1. MgNiO3 (100) (space group Pnma, no. 62), film 5.1 angstroms in thickness: r2SCAN ionization energy 6.39 eV
2. NbS2H (space group R3m, no. 160), 2D form, 4-layer stack: mTASK (remark: doubtful) ionization energy 6.53 eV
3. SrYSe2F (100) (space group P4/nmm, no. 129), film 4.1 angstroms in thickness: PBEsol ionization energy 5.17 eV
4. m-hafnium dioxide (100), film 5.0 angstroms in thickness: r2SCAN ionization energy 7.63 eV
5. Ag2S (space group P212121), (001) surface, 10.6 Å film: HSE06 ionization energy 5.97 eV
6. CrSeI (space group P21/m, no. 11), 2D form, 2-layer stack: r2SCAN+rVV10 ionization energy 5.60 eV
7. Pb4S2SeTe (100) (space group C2/m, no. 12), film 14.0 angstroms in thickness: HSE06@PBE ionization energy 5.70 eV
8. K2MgGeS4 (space group C2), (100) surface, 10.6 Å film: rMS-RPBEl ionization energy 5.60 eV
9. InAl2B2As5 (010) (space group Cm, no. 8), film 3.8 angstroms in thickness: PBEsol ionization energy 5.41 eV
10. YZnAsO (space group R-3m), (11-20) surface, 7.8 Å film: HSE06 ionization energy 4.49 eV
11. rubidium nickel tribromide (RbNiBr3) (space group P63/mmc, no. 194), (10-10) surface plane, film 6.3 angstroms in thickness: PBEsol+SOC (remark: not the ground state) ionization energy 4.91 eV
12. MoGeO4 (space group I41md), (110) surface, 6.8 Å film: HSE06 (remark: doubtful: this k-mesh is coarse for a metal) ionization energy 6.40 eV
13. Sr4BiTe2Br (space group I4/mmm), (100) surface, 16.4 Å film: HISS+SOC ionization energy 3.61 eV
14. BaSr3S4 (space group P4/mmm), (110) surface, 15.2 Å film: r2SCAN ionization energy 4.52 eV
15. ordered CdS0.2Se0.8 (100) (space group Immm, no. 71), film 3.9 angstroms in thickness: LDA ionization energy 5.73 eV
16. barium hexafluorotitanate (BaTiF6) (space group R-3m, no. 166), (11-20) surface plane, film 7.4 angstroms in thickness: r2SCAN ionization energy 9.63 eV
17. ordered Ge0.75Si0.25 (110) (space group I-42d, no. 122), 7.9 Å layer with hydrogen surface passivation: r2SCAN+D3(BJ) ionization energy 4.59 eV
18. ordered GeS0.5Te0.5 (010) (space group P21/m, no. 11), film 8.0 angstroms in thickness: HISS ionization energy 5.19 eV
19. CdHgSe2 (space group Cm), (010) surface, 6.5 Å film: r2SCAN ionization energy 5.67 eV
20. SrBeAsH (space group P3m1), (11-20) surface, 4.0 Å film: MS-B86bl ionization energy 4.05 eV
21. MgSnZn2O4 (010) (space group Cm, no. 8), film 6.7 angstroms in thickness: HSE12 ionization energy 5.33 eV
22. Ag2In2GeO6 (space group C2/m), (010) surface, 9.5 Å film: r2SCAN+D3(BJ)-ATM ionization energy 4.64 eV
23. In2GaAsSb2 (100) (space group I-4m2, no. 119), film 6.6 angstroms in thickness: PBEsol ionization energy 4.53 eV
24. Sc2In2GaN5 (010) (space group Immm, no. 71), film 9.1 angstroms in thickness: optB88-vdW ionization energy 4.48 eV